## aminated monoclinic HfO2(001), with 3.8 bridging NH2 and 3.8 bridging OH per nm², reaction O-H* + HfCl4 → O-HfCl3* + HCl at a full inhibitor layer of aniline (bound by aniline + NH2* → C6H6N* + NH3; 3.8 per nm²), less one molecule per cell,, 1.06 nm² cell
HSE06-D3(BJ)//r²SCAN+rVV10 results
remark: not checked against measurements; from a constrained structure, not a true saddle; the products lie above the transition state; the slab has a lower form
transition-state energy relative to the separated reactants: -1.09 eV
ETS(inhibited) − ETS(uninhibited), each at its best site: 0.38 eV

## (0001)-oriented Ru with a (2×2) superstructure of hcp-bound O (one O per four surface Ru atoms), reaction MoCl5 → MoCl4* + Cl* at a full inhibitor layer of aniline (bound by aniline → C6H6N* + ½ H2; 4.0 per nm²), less one molecule per cell,, slab cell with a surface area of 1.76 nm²
rev-vdW-DF2//r²SCAN+rVV10 results
remark: not checked against measurements
transition-state energy relative to the separated reactants: -2.14 eV
activation energy from the adsorbed state: 0.74 eV
ETS(inhibited) − ETS(uninhibited), each at its best site: 1.35 eV
reaction energy from the separated reactants to the adsorbed products: -2.18 eV

## a-SiO2 (4.1 OH/nm²), reaction Ru(tmm)(CO)3 → Ru(tmm)(CO)2* + CO (Ru(tmm)(CO)3 = tricarbonyl(trimethylenemethane)ruthenium) at a full inhibitor layer of phenylphosphonic acid (bound by PhPO3H2 + OH* → PC6H6O3* + H2O; 3.4 per nm²), slab cell with a surface area of 1.45 nm²
rev-vdW-DF2//r²SCAN+rVV10 results
remark: not checked against measurements; from a constrained structure, not a true saddle; one patch of a glass that a learned potential made; the slab has a lower form
transition-state energy relative to the separated reactants: 6.08 eV
activation energy from the adsorbed state: 6.58 eV
ETS(inhibited) − ETS(uninhibited), each at its best site: 4.99 eV

## clean W(110), reaction Hf(NMe2)4 → C8H23HfN4* + H* (by C-H scission; Hf(NMe2)4 = tetrakis(dimethylamido)hafnium) at a full inhibitor layer of (3-aminopropyl)triethoxysilane (bound by APTES → SiC7H18NO2* + C2H5O*; 1.3 per nm²), slab cell with a surface area of 1.48 nm²
rev-vdW-DF2//r²SCAN+rVV10 results
remark: not checked against measurements; the reference layer relaxed to a lower form
transition-state energy relative to the separated reactants: 1.32 eV
ETS(inhibited) − ETS(uninhibited), each at its best site: 4.36 eV

## clean TiN (100) facet, reaction [C8H17O3P]H* + Ru(EtCp)2 → [C8H17O3P]Ru(EtCp)* + EtCpH (Ru(EtCp)2 = bis(ethylcyclopentadienyl)ruthenium) at a full inhibitor layer of octylphosphonic acid (bound by OctPO3H2 → PC8H18O3* + ½ H2; 5.0 per nm²), slab cell with a surface area of 1.78 nm²
rev-vdW-DF2//r²SCAN+rVV10 results
remark: not checked against measurements; from a constrained structure, not a true saddle
transition-state energy relative to the separated reactants: 8.04 eV

## clean Cu(111), reaction Ru(chd)(CO)3 → Ru(chd)(CO)2* + CO* (Ru(chd)(CO)3 = tricarbonyl(1,3-cyclohexadiene)ruthenium) at a full inhibitor layer of aniline (bound by aniline → C6H6N* + ½ H2; 5.4 per nm²), less one molecule per cell,, slab cell with a surface area of 1.48 nm²
r²SCAN+rVV10 results
remark: not checked against measurements; from a constrained structure, not a true saddle
transition-state energy relative to the separated reactants: 2.64 eV
activation energy from the adsorbed state: 3.15 eV
ETS(inhibited) − ETS(uninhibited), each at its best site: 3.69 eV

## disordered RuO2 layer on Ru(0001), with 3.8 OH per nm² (a model of ruthenium's native oxide), reaction O-H* + MoO2Br2 → O-MoO2Br* + HBr, slab cell with a surface area of 1.57 nm²
optB88-vdW//r²SCAN+rVV10 results
remark: r2SCAN+rVV10 missed its lab check on barriers; its electronic state is in doubt; one patch of a glass that a learned potential made
transition-state energy relative to the separated reactants: -1.03 eV